Calculations on CaAuAs [P-6m2, hexagonal] with MACE-MPA-0 (machine-learned potential) yield a G_H of 24.70 GPa, a Young's modulus (Voigt–Reuss–Hill average) of 64.55 GPa, a C11 of 131.0 GPa, a C12 of 72.83 GPa, a C13 of 24.54 GPa and a C33 of 58.97 GPa.
With r2SCAN, we obtain for the neutral point defect V_Ru in MgRuFeP2 [I-4m2, tetragonal] (25-atom cell, from the pure elements) an energy of formation of 1.30 eV.